Simulation summary

Compound & Symmetry & Functional & Result \\
\hline
LuZn3P3 & P6_3/mmc & r2SCAN shifted to the HSE06 gap & long-wavelength index of refraction 3.29; high-frequency dielectric constant 10.8; refractive index n (λ = 589 nm) 3.87; birefringence in the long-wavelength limit 0.027; Δn at 589 nm 0.031; threshold energy for direct absorption of 1 per micrometer 2.24 eV \\
Sc4NiGe3 & Pmm2 & DFT (r2SCAN) & mean Bader atomic volume of scandium 11.9 Å³; mean Bader atomic volume of nickel 23.2 Å³; mean Bader atomic volume of germanium 25.9 Å³ \\
Sn2TeBr2 & R-3m & r2SCAN+rVV10 shifted to the HSE06 gap & RI at 589 nm (polarization ⊥ c) 4.48; index of refraction along c at a wavelength of 589 nm 3.92 \\
Cu5Cr2O2(PO4)4 & C2 & r2SCAN+U & splitting between the top valence band and the next same-spin band 0.01 eV \\
YbNi & Pnma & DFT (r2SCAN) & ytterbium 5d occupation number per atom 1.9; barycentre of the filled part of the Yb 5d band referenced to the Fermi energy -2.17 eV; ytterbium 4f occupation number per atom 13.6; barycentre of the filled part of the Yb 4f band referenced to the Fermi energy -0.64 eV; nickel 3d occupation number per atom 8.9; barycentre of the filled part of the Ni 3d band referenced to the Fermi energy -1.72 eV \\
VAgAl2 & P4/mmm & DFT (r2SCAN) & vanadium 3d occupation number per atom 4.0; barycentre of the filled part of the V 3d band referenced to the Fermi energy -1.89 eV; silver 4d occupation number per atom 9.7; barycentre of the filled part of the Ag 4d band referenced to the Fermi energy -6.14 eV; aluminum 3p occupation number per atom 2.4; barycentre of the filled part of the Al 3p band referenced to the Fermi energy -3.97 eV \\
MgFeRhO4 & P4_122 & r2SCAN+U & incompressibility 193 GPa \\
SrAu2Al2 & I4/mmm & DFT (r2SCAN) & Sr 4d PDOS at E_F (states/eV/Sr atom) 0.62; Au 5d PDOS at E_F (states/eV/Au atom) 0.097; Al 3p PDOS at E_F (states/eV/Al atom) 0.56 \\
barium sulfate & P2_1/c & DFT (r2SCAN) & electron DOS mass m_de 0.50 m_0; electron effective density of states (Nc) at 300 K 8.8e+18 per cm³; energy separation to the next conduction band 0.48 eV; hole effective mass m_p* 11 m_0; valence-band density-of-states effective mass 18 m_0; valence-band effective DOS at 300 K 2e+21 per cm³ \\
Ti4TaIn & C2/m & DFT (r2SCAN) & titanium 3d occupation number per atom 2.9; barycentre of the filled part of the Ti 3d band referenced to the Fermi energy -1.11 eV; tantalum 5d occupation number per atom 4.2; barycentre of the filled part of the Ta 5d band referenced to the Fermi energy -1.49 eV; indium 5s occupation number per atom 1.2; barycentre of the filled part of the In 5s band referenced to the Fermi energy -6.19 eV \\
Rb6CuF12 & R-3 & r2SCAN shifted to the HSE06 gap & RI at 589 nm (polarization ⊥ c) 1.47; index of refraction along c at a wavelength of 589 nm 1.53 \\
Hf2AuSb3 & P-4m2 & DFT (r2SCAN) & incompressibility 107 GPa \\
Sc2V4In3C3 & C2/c & DFT (r2SCAN) & net magnetization 0.0 Bohr magnetons per atom \\
Pt3Bi2S2 & C2/m & DFT (r2SCAN) & Pt 5d PDOS at E_F (states/eV/Pt atom) 0.14; Bi 6s PDOS at E_F (states/eV/Bi atom) 0.018; Bi 6p PDOS at E_F (states/eV/Bi atom) 0.43; S 3p PDOS at E_F (states/eV/S atom) 0.097 \\
Ba12RhAu6 & R-3 & DFT (r2SCAN) & ΔE_f -0.6 eV atom⁻¹ \\
La2Pd4SnSi3 & P-4m2 & DFT (r2SCAN) & C_abs/V of a small sphere in water (400–700 nm) 25 μm²/μm³; C_abs/V of a small sphere in water (700–1350 nm) 7.2 μm²/μm³ \\